DFT results

## monoclinic hafnium(IV) oxide in P2_1/c, No. 14, Os_Hf center, charge -3, spin 1/2, about C1 symmetry, nucleus: Hf with 7 O at 2.06 to 2.32 Å and 1 Os at 2.62 Å, 2.62 Å from the atom with the most spin
r2SCAN on HSE06 geometries results
remark: hardly checked against measurements for such a metal; this charge is never the stable one; the isotropic part lacks core polarization
Hf-177 isotropic HFCC: -9.38 MHz
dipolar ¹⁷⁷Hf hyperfine coupling constant T (A∥ = a_iso + 2T): -0.64 MHz

## aqueous cleavage of the Si-O bond of SiF3-OAl(OH)3⁻ (a cluster model of a silicate of Al) by acid hydrolysis with H3O⁺, plus 3 explicit H2O, etchant conc. 1 M, proceeding associatively
PBE0-D3(BJ)/SMD//B3LYP-D4 results
remark: this method missed its lab check; includes the metal's uptake of water; the metal may hold too few waters; forms with a further bridge, which can be much lower, were left out
Gibbs free energy change from the separated reactants to the product complex at 25 °C: 5.8 kJ mol⁻¹

## bare InP(110) surface, O atom (bonded to H and O) of intact adsorbed H2O2, 0.68 nm⁻² coverage
PBEsol ΔSCF on r2SCAN+rVV10 geometries results
remark: its lab check passed, but had no case like this; at best metastable, as a reacted form is lower; less sure, as electrons probably drifted into a level that the hole pulls down
O 1s binding energy (referenced to the vacuum level of the adsorbate-free surface, calibrated to one measured line): 537.65 eV

## C diffusion along the coincidence interface of Ru(0001) with N-terminated wurtzite AlN(000-1), 4:3 surface unit cells, twist angle 30°, in-plane strain in AlN of 0.5% and 0.5%
DFT (PBEsol) results
remark: the same calculation in r2SCAN missed its lab check; an idealized interface
ΔE_sub of C relative to the most stable C state there: 0.82 eV
ΔE(C_i) relative to the most stable C state there: 0.00 eV

## monoclinic ZrO2 in P21/c, F on O's site next to interstitial F, charge -1, spin 1/2, on the O site with 3 Zr at a mean 2.09 Å, about C1 symmetry, nucleus: Zr with 6 O at 2.13 to 2.30 Å and 2 F at 2.31 to 2.52 Å, with the most spin
HSE06 hybrid DFT results
remark: hardly checked against measurements for such a metal; the orbital term is left out, and may be large; the isotropic part lacks core polarization
⁹¹Zr dipolar hyperfine term T (A∥ = a_iso + 2T): -15.6 MHz

## an O vacancy near the interface of Al2SiO5 on GaN(0001), 0.8 Å into the amorphous Al2SiO5 from interface 1, the Ga face, (0001), of GaN against Al2SiO5
HSE06 hybrid DFT results
remark: one site in one model; a lower structure may be missing; this method missed its lab check
(+2/+1) charge transition level above the VBM of GaN: 2.48 eV

## (10-15)[1-210] symmetric tilt grain boundary of hcp Ti
r2SCAN + Landauer transport results
remark: this method missed its lab check
RA_↑: 4.81 fΩ m²
spin-down channel area-specific resistance: 4.36 fΩ m²

## gaseous ZrCl3(hfac), name: trichloro(hexafluoroacetylacetonato)zirconium
B2GP-PLYP-D3(BJ)//ωB97X-D3(BJ) results
remark: not checked against measurements
vertical ionisation energy (VIE): 10.85 eV
adiabatic IP: 10.15 eV
VEA: 2.28 eV
adiabatic electron affinity EA_ad: 3.00 eV
vertical detachment energy (VDE) of the anion: 3.59 eV

## (100) surface of Si0.5Ge0.5 in the 2×1 reconstruction with one H at each end of every dimer, etch step (*Ge)2(*SiH)Ge• + C2F6(g) → (*Ge)2(*SiH)GeF + CF3(CF2)(g) (the dangling bond taking F from C2F6), A_cell = 1.22 nm²
RPBE//r2SCAN+rVV10 results
remark: r2SCAN+rVV10 missed its lab check on barriers; one random arrangement of the alloy; semilocal DFT tends to lower or remove radicals' barriers
barrier height ΔE‡ above the adsorbed pre-reaction complex: 1.12 eV
ETS (relative to separated reactants): 1.25 eV
backward activation energy Ea,b (adsorbed products as reference): 0.71 eV
overall energy barrier (largest increase from any state to a subsequent one, including desorption): 1.25 eV

## (110)-oriented silicon in which every top surface atom carries one H atom, etch step (*Si)(*SiH)2SiF + HF(g) + NH3(g) → (*SiH)2SiF2 + *SiH + NH3(g) (HF breaking the Si-Si back bond, with NH3 as the proton's relay), A_cell = 1.25 nm²
r2SCAN+rVV10 results
remark: its k-points omit Γ, so the gap may be too wide
highest occupied level of the slab relative to the vacuum level before reaction: -5.45 eV
pre-reaction lowest unoccupied energy level of the slab with respect to vacuum: -3.37 eV
vacuum-aligned highest occupied level of the product slab, free of gaseous products: -5.69 eV
E_LUMO − E_vac of the slab (after the step, any gaseous product desorbed): -3.58 eV

## ZrO2:Ho (Pca2₁, 6.25% cation-site substitution, 1.56% of O sites vacant for charge balance), fully relaxed, one Zr30Ho2O63 SQS, uniform shift-across (SA) switching path through Pbcm, O passing through the cation planes
HSE06 on r2SCAN+rVV10 geometries results
remark: 4f levels left out
calculated VBM–CBM gap (at the transition state): 4.63 eV

## reaction Mo(N(CH3)2)4* → Mo(CH3NCH2)(N(CH3)2)3* + H* on Si-terminated tetragonal MoSi2(112) precovered with 3.6 N(CH3)2 per nm², slab cell with a surface area of 1.65 nm²
RPBE//rev-vdW-DF2 results
Ea,app (from the gas-phase reactant): 2.30 eV